Sn<sub>3</sub>GeTe<sub>4</sub> (P2/c, #13), uniaxially strained by +3% along [001], zero transverse strain by PBEsol → strain energy per atom 6.173 meV atom⁻¹, applied uniaxial stress (σ > 0 for tension) 2.368 GPa